| formula | space group | theory | calculated largest energy gap near the Fermi level [eV] | calculated occupied-unoccupied gap [eV] |
|---|---|---|---|---|
| Hf3TiS7Se | Cm | HSE06+D3(BJ) | 1.225 | 1.225 |